First-principles data

Calculations on the band of the antisymmetric deformation of CH3 bonded to C (4 modes per cell) at the reacting site after the step O-H* + Hf(MeCp)2Me(OMe) → O-Hf(MeCp)2(OMe)* + CH4 on alpha-cristobalite SiO2 (101) surface carrying 4.9 × 10¹⁴ single silanols/cm² (1.6 nm² surface cell) with r²SCAN+rVV10 (remark: such values missed their lab check in r2SCAN+rVV10; the product may have lower forms) yield a harmonic wavenumber of the band's lowest mode of 1462 cm-1 and a harmonic wavenumber of the band's highest mode of 1496 cm-1.
With r²SCAN+rVV10, we obtain for the band of the umbrella of CH3 bonded to Si (9 modes per cell) on silicon (111) surface terminated with one CH3 group per outermost atom (1.2 nm² surface cell) a harmonic wavenumber of the band's lowest mode of 1231 cm-1 and a harmonic wavenumber of the band's highest mode of 1269 cm-1.